Q: What does HSE06+D3(BJ) give for a neutral S-on-Sn antisite (site 2 of 2) in Ti2Sn3S10 [P-3m1] (45-atom cell)?
A: The theoretical largest gap near E$_{F}$ is 1.144 eV and the theoretical energy of the lowest unoccupied state relative to the highest occupied state is 1.144 eV.